Calculated properties

[DFT (r2SCAN)] amorphous In-Zn oxide (In:Zn = 1:2), Zn atom (bonded to 4 O; 2.44 Å from the defect) at interstitial H (charge +1; as a hydroxyl; nearest metals Zn at 2.4 Å, Zn at 2.6 Å, Zn at 2.6 Å, Zn at 2.6 Å and Zn at 2.7 Å) (remark: such values missed their lab check; a learned potential made the glass; the structure isn't a minimum in HSE06): electric quadrupole interaction constant C_Q(⁶⁷Zn) = 25.7 MHz, EFG tensor asymmetry = 0.73
[LAK on r2SCAN geometries] amorphous In-Ga-Zn oxide (In:Ga:Zn = 2:1:3), Zn atom (bonded to 4 O; 3.66 Å from the defect) at an O vacancy (charge +2; the missing O was bonded to 2 In, 1 Ga and 1 Zn; nearest metals In at 2.2 Å, Ga at 2.3 Å, In at 2.3 Å, Zn at 2.9 Å and Zn at 3.4 Å) (remark: such values missed their lab check; a learned potential made the glass; includes a lasting rearrangement of the glass): electric quadrupole interaction constant C_Q(⁶⁷Zn) = 18.5 MHz
[LAK on r2SCAN geometries] amorphous In-Ga-Zn-O (In:Ga:Zn = 4:1:1), Zn atom (bonded to 6 O at 2.05 to 2.33 Å), defect-free, melt-quenched sample 1 (remark: such values missed their lab check; a learned potential made the glass): electric quadrupole interaction constant C_Q(⁶⁷Zn) = 10.7 MHz
[DFT (r2SCAN)] amorphous In-Ga-Zn oxide (In:Ga:Zn = 1:1:2), Zn atom (bonded to 4 O; 3.50 Å from the defect) at an O vacancy (charge +2; the missing O was bonded to 3 In and 1 Zn; nearest metals In at 2.1 Å, In at 2.2 Å, Zn at 2.4 Å, In at 2.8 Å and Zn at 3.5 Å) (remark: such values missed their lab check; a learned potential made the glass; includes a lasting rearrangement of the glass): electric quadrupole interaction constant C_Q(⁶⁷Zn) = -27.8 MHz, EFG tensor asymmetry = 0.79
[LAK on r2SCAN geometries] amorphous GaZnO_x (Ga/Zn = 1/2), Zn atom (bonded to 4 O at 1.92 to 2.12 Å), defect-free, melt-quenched sample 1 (remark: such values missed their lab check; a learned potential made the glass): electric quadrupole interaction constant C_Q(⁶⁷Zn) = -20.2 MHz
[DFT (r2SCAN)] amorphous InGaZnO₄, Zn atom (bonded to 5 O; to 4 O without the defect; 3.74 Å from the defect) at an O vacancy (charge +2; the missing O was bonded to 3 In and 1 Zn; nearest metals In at 2.2 Å, In at 2.4 Å, Zn at 2.5 Å, In at 2.5 Å and Zn at 3.1 Å) (remark: such values missed their lab check; a learned potential made the glass): electric quadrupole interaction constant C_Q(⁶⁷Zn) = 14.8 MHz, EFG tensor asymmetry = 0.89
[r2SCAN with semicore states] amorphous In-Ga-Zn-O (In:Ga:Zn = 2:1:1), Zn atom (bonded to 4 O at 1.91 to 2.14 Å), defect-free, melt-quenched sample 4 (remark: such values missed their lab check; a learned potential made the glass): electric quadrupole interaction constant C_Q(⁶⁷Zn) = -25.3 MHz
[r2SCAN with semicore states] amorphous In-Ga-Zn-O (In:Ga:Zn = 1:3:6), Zn atom (bonded to 4 O at 1.85 to 2.25 Å), defect-free, melt-quenched sample 3 (remark: such values missed their lab check; a learned potential made the glass; the sign means little, as η is near 1): electric quadrupole interaction constant C_Q(⁶⁷Zn) = -37.7 MHz